Simulation summary

Compound & Space group & Functional & Shortest distance from Pb to its first shell of neighbours [Å] & Longest distance from Pb to its first shell of neighbours [Å] \\
\hline
monoclinic Sn3Pb3SeS5 & Cm & DFT-HSE06 & 2.786 & 2.791 \\
monoclinic Pb-Sn compound Pb7Sn3 & C2/m & DFT-PBEsol & 3.361 & 3.497 \\